{"formula": "GeHfSi3Ti3", "sg": "Pm", "xc": "rSCAN", "density of states within about 0.2 eV of the Fermi level [states/eV per atom]": 0.274}
{"formula": "La5Sb3", "sg": "P63/mcm", "case": "keeping the La5Pb3 lattice", "xc": "PBE", "density of states within about 0.4 eV of the Fermi level [states/eV per atom]": 1.127}